Simulation summary

* tetragonal TaNbSe8 (P422): PW91 (remark: doubtful: it includes the strain energy of another functional's geometry) energy of mixing ΔE_mix (reference states: TaSe4 and NbSe4, both in space group P4/mcc) -0.851 meV atom⁻¹